DFT results

Formula, Symmetry, Case, Method, Remark, Result
LaIrPdGa2 intermetallic, P4/nmm, "(100) surface, film 4.3 angstroms in thickness", DFT-PBEsol, -, work function Φ 3.5 eV
hafnium indium nitride (Hf2InN), P6_3/mmc, "W_Hf, 1 out of 16", hybrid DFT (HSE06), -, substitutional energy 2.9 eV
MnAl5 intermetallic, P2_1/m, "neutral Al_i, periodic cell with 36 atoms", DFT-PBEsol, -, N(E) within ~0.4 eV of E_F 0.491 states/eV per atom
Nb3B2, P4/mbm, "(101) surface, 4.3 Å film", HISS, -, N(E) within ~0.2 eV of E_F 0.441 states/eV per atom
Ga8S8TeSe3, Pmm2, -, hybrid DFT (HSE06), -, formation energy referenced to the I41md phases of Ga2S2Te and Ga2S2Se 2.002 meV per atom
tungsten molybdenum sulfide (WMo2S6), Cm, "nanosheet, 4-layer-thick film", DFT (LDA), doubtful, electron affinity (EA) 4.8 eV
cubic Laves phase NbCr2, -, "In_Nb, 1 out of 8", DFT (r2SCAN), -, substitutional energy 0.4 eV
Ru2NiAgAl6 intermetallic, C2, "Zn_Al (site 4 of 6), 1 out of 18", PET-OMat-S (machine-learned potential), -, substitutional energy 0.6 eV
TiNiAg intermetallic, I4mm, -, hybrid DFT (HSE06), -, calculated band gap 0.0 eV
cesium silver hafnium selenide (Cs2Ag2HfSe4), C222, "neutral Va_Hf, supercell size: 36 atoms, reference: pure elements", r2SCAN-L, doubtful: it includes the strain energy of another functional's geometry, formation enthalpy 6.7 eV
lanthanum palladium tin germanide (La2Pd4Sn3Ge), C222, -, DFT (r2SCAN), "doubtful: the k-mesh, or the interpolation on it, may be too coarse", unit-cell parameter a 6.455 angstrom; b lattice parameter 6.506 angstrom
LaSF, P-6m2, "(11-20) surface, 16.4 Å film", DFT (LDA), doubtful: it includes the strain energy of another functional's geometry, surface energy γ 1.1 J m⁻²
CsRbTlBi intermetallic, Imm2, "(010) surface, film 15.7 angstroms in thickness", DFT (r2SCAN), -, calculated minimum direct band gap 0.422 eV
Ta5Te2, -, "Nb substituting for Ta (next to 13 Ta and 1 Te) in a sheet, 1 in 20", PET-MAD-S 1.6 (machine-learned potential), -, substitutional energy -0.1 eV
GeSi7, Pmma, -, hybrid DFT (HSE06), -, calculated widest DOS gap near the Fermi level E_F 1.096 eV; calculated highest occupied to lowest unoccupied eigenvalue gap 1.096 eV
Mo2VSe5Te, -, "Nb_Mo (next to 4 Se and 2 Te) in a sheet, 1 out of 6", DFT-PBEsol, doubtful, work function Φ 5.4 eV
rubidium neodymium sulfide (RbNdS2), R-3m, -, MGGAC, -, highest spin magnetic moment among all atomic sites 2.716 Bohr magnetons
NaHgF3, R3c, "(11-20) surface, 11.7 Å film", hybrid DFT (HSE06), -, surface energy γ 0.3 J m⁻²
Pt6Ge3Si, C2/m, -, DFT-PBEsol, -, N(E) within ~0.4 eV of E_F 0.354 states/eV per atom
tantalum titanium carbide (TaTi2C3), P-3m1, -, DFT-PBEsol, -, E_f -0.9 eV per atom
beta-InSe, P63/mmc, "Au substituting for Se, 1 in 16", r2SCAN+D3(BJ), -, unit-cell parameter a 4.025 angstrom; cell length c 16.73 angstrom; mean distance between the dopant and its 3 nearest neighbours 2.708 angstrom; volumetric strain based on volume per atom -1.585 %
LaYIrGa intermetallic, Amm2, "(010) surface, film 4.2 angstroms in thickness", DFT-PBEsol, -, N(E) within ~0.2 eV of E_F 0.935 states/eV per atom
Ti3ZnAl intermetallic, Cmcm, "(110) surface, film 7.6 angstroms in thickness", DFT (r2SCAN), -, surface energy γ 2.0 J m⁻²
magnesium zirconium nitride (MgZr2N3), Pnma, -, PET-MAD-S 1.6 (machine-learned potential), -, E_f -1.8 eV per atom